Within r²SCAN, tetragonal Au9Cu2Fe (P4/mmm, No. 123) is found to have a density of states within about 0.4 eV of the Fermi level of 0.395 states/eV per atom, a spin polarisation near the Fermi level of -38.22 % and a largest spin moment on one atom of 3.217 μB. Within r²SCAN, cubic molybdenum(IV) oxide (Pa-3, No. 205) (applied [001]–[110] shear of +3.6%) is found to have a density of states within about 0.4 eV of the Fermi level of 0.233 states/eV per atom, a spin polarisation near the Fermi level of 96.42 %, a largest spin moment on one atom of 1.989 μB, an energy relative to the unstrained cell of 5.210 meV/atom and a shear stress of 4.480 GPa.